Simulation summary

Q: What does RPBE//r2SCAN+rVV10 give for the reaction AlH3* → Al vacancy + AlH3(g) at a top Al atom (originally bonded to 6 F) on sixfold-coordinated site on the α-AlF₃ (01-12) surface (simulation cell with a 1.92 nm² cross-section parallel to the surface) (remark: not checked against measurements)?
A: The energy cost of releasing the etch product from the surface into the gas phase is 2.79 eV.

Task: estimate the RPBE//r2SCAN+rVV10 result for the reaction Hf(dmae)2* + 2 F* → Hf vacancy + HfF2(dmae)2(g) (dmae = 2-dimethylaminoethoxide) at a top Hf atom (originally bonded to 6 F; already out on the surface, 6.3 Å from its lattice site) on fluorinated m-HfO₂(-111) with 18.3 F/nm² (for a reconstructed variant of the surface, lateral cell area 1.31 nm²) (remark: not checked against measurements; includes a rearrangement of the surface; the last uptake includes an O atom's return to its site; the surface has many rebuilt forms, and lower ones may exist; the surface is metastable, as it has a lower form).
Answer: energy cost of releasing the etch product from the surface into the gas phase 0.40 eV